DFT results

Compound & Space group & Case & experimental value & Theory & Remark & Result \\
\hline
chalcopyrite silver gallium telluride & - & - & - & MPB, on r2SCAN with the gap of HSE06 & - & min. pitch of two adjacent waveguides operating at 1550 nm 1161 nm \\
MgCd2Te3 & Imm2 & (010) surface & - & r2SCAN+rVV10 & - & surface energy 0.37 J m⁻² \\
Th$_{2}$Mo$_{2}$C$_{3}$ & C2/m & (001) surface & - & r²SCAN & - & surface energy 1.81 J m⁻² \\
melilite-type Sr$_{2}$ZnGe$_{2}$OS$_{6}$ & - & (110) surface & - & r2SCAN+rVV10 & - & surface energy 0.70 J m⁻² \\
La$_{3}$Al$_{2}$ & Imm2 & - & - & r²SCAN & - & V/N 29.3 Å^3/atom \\
ZnBe$_{3}$Te$_{4}$ & I$\bar{4}$2m & - & - & r²SCAN & - & calculated E$_{g}$ 2.37 eV \\
Hf2CAs & P63/mmc & - & - & r²SCAN & - & ΔE$_{f}$ -1.12 eV/atom \\
rhombohedral antimony & R$\bar{3}$m & - & bulk modulus = 38.3 GPa (measurement temperature between 1 and 300 K) & r2SCAN+rVV10, Reuss's bound at 300 K & - & Reuss bulk modulus K$_{R}$ at 300 K (r2SCAN) 32.1 GPa \\
K$_{2}$O$_{8}$RbTbV$_{2}$ & P-3m1, trigonal & (0001) facet & - & r²SCAN & may be polar & surface energy 0.78 J m⁻² \\
Fe$_{2}$Ni$_{3}$ & I4/mmm & - & Fe0.4Ni0.6 (alloy, Fm-3m): saturation moment per atom = 1.45 μB & r²SCAN & - & magnetization M 1.55 μ_B/atom \\
CaZnO$_{2}$ & Pnma & - & - & r²SCAN & - & bulk modulus 109 GPa \\
delafossite cuprous ferrite & - & temperature: 300 & - & Boltzmann equation in the hybrid HSE06 & - & HSE06 mean relative line width of the phonon modes at 300 K from the Peierls-Boltzmann equation 1.88 %; κ$_{C}$/(κ$_{P}$ + κ$_{C}$) at 300 K (phonon BTE, HSE06) 0.74 % \\
Lu$_{2}$Cu$_{2}$In & P4/mbm & - & - & the Boltzmann equation for a metal (on r2SCAN's electron-phonon coupling, with PBEsol's spin-orbit correction) & - & electron λ$_{mfp}$ (300 K, r2SCAN, any SOC correction applied) 4.6 nm; resistivity due to phonon scattering at 300 K, calculated with the r2SCAN functional and any correction for spin-orbit interaction 31.94 μΩ-cm; ρ(300 K) for 8 nm × 8 nm wire (r2SCAN, SOC-corrected where applicable) 24.2 μΩ-cm; τ$_{Drude}$(300 K) 8.4 fs; resistivity along the most resistive direction divided by that along the least resistive (r²SCAN, any spin-orbit correction included) 2.17; minimum over directions of the phonon-limited resistivity ρ at 300 K (r2SCAN, with SOC correction if any) 20.46 μΩ-cm \\
Nd3AlSe6 & Cmc21 & (110) surface & - & r2SCAN+rVV10 & 4f levels left out & ionization potential (IP) 4.92 eV \\
Sr$_{2}$Al$_{2}$O$_{5}$ & Pbca & - & - & r²SCAN & - & V/N 13.7 Å^3/atom \\
BaTe$_{4}$O$_{9}$ & C2/c & - & - & r2SCAN, without spin-orbit coupling, over all directions & - & electron effective mass m* 2.00 mₑ \\